At the r²SCAN level, Cs₂RbWCl₆ [No. 225] shows an energy of formation of -1.61 eV/atom.

According to SCAN, ScInAl2N4 [R-3m] (at 2.5 GPa) has a calculated smallest direct gap of 2.779 eV.